Simulation summary

We ran HSE06 on BaMg3La2 (space group P4/mmm) and found that its calculated band gap E_g is 0.00 eV.
We ran r2SCAN on MgZn5O6 (space group C222) and found that its formation energy from the elements is -1.83 eV per atom.
We ran SCAN+rVV10 on ZnHgTi2O6 (space group R3) (uniaxial [0001] strain of -1.2%) and found that its calculated band gap E_g is 2.82 eV.
We ran PBEsol on MgAg2SnS4 (space group P-42m) (-2% biaxial strain in the (001) plane) and found that its lowest zone-center optical phonon frequency (negative if imaginary) is 17.36 cm^-1.
When ZrPtSSe3 (space group P3m1) is calculated with r2SCAN+D3(BJ) (remark: without LO-TO splitting), the top zone-centre optical mode is 320 cm^-1.
We ran PET-OMAD-S (machine-learned potential) on Nb2V3Al (space group R-3m) (+2.4% isotropic strain within the (11-20) plane) (remark: without LO-TO splitting) and found that its top zone-centre optical mode is 410 cm^-1.
When BaSrLaRuO6 (space group R3) (+3% uniaxial strain along [11-20]) is calculated with r2SCAN (remark: not the ground state), the maximum local spin moment is 1.822 μ_B, the strain energy E_s is 5.020 meV atom⁻¹ and the applied uniaxial stress (σ > 0 for tension) is 3.766 GPa.
We ran TM on BaPtCuZn (space group R3m) and found that its density of states within about 0.2 eV of the Fermi energy is 0.442 states/eV per atom.